DFT results

Q: What does harmonic transition-state theory on RPBE//rev-vdW-DF2 give for the reaction N2H4* → NH2NH* + H* on Ru(0001) precovered with 9.8 CO per nm² (1.02 nm² cell) (remark: any barrier to entering the layer is left out)?
A: The decadic logarithm of the reactive sticking coefficient at 300 °C in the absence of blocking by the layer is -8.2.

Q: What does harmonic transition-state theory on optB88-vdW//rev-vdW-DF2 give for the reaction HCOOH* → HCO* + OH* on Mo(110) precovered with 2.9 (CH3)3CN per nm² (1.75 nm² cell) (remark: the same calculation in rev-vdW-DF2 missed its lab check on clean surfaces' barriers; any barrier to entering the layer is left out)?
A: The decadic logarithm of the reactive sticking coefficient at 300 °C in the absence of blocking by the layer is 0.0.

Task: estimate the harmonic transition-state theory on r2SCAN+rVV10//rev-vdW-DF2 result for the elementary step RhF<sub>6</sub>* → RhF<sub>5</sub>* + F* on O-covered Rh(111) with 9.9 preadsorbed O atoms per nm² (cell cross-section 1.01 nm^2) (remark: the same calculation in rev-vdW-DF2 missed its lab check on clean surfaces' barriers; the barrier may be too high, as the path starts above the reactants' lowest state; the energy of spin polarization is rev-vdW-DF2's; the layer rearranges into a higher form than its reference, and a lower one may exist; the search may have missed a lower arrangement of the layer; any barrier to entering the layer is left out; no saddle was found on the path; the slab's lower magnetic state isn't used; may be too fast, as any rise to the separated fragments isn't counted).
Answer: decadic logarithm of the reactive sticking coefficient at 300 °C in the absence of blocking by the layer 0.0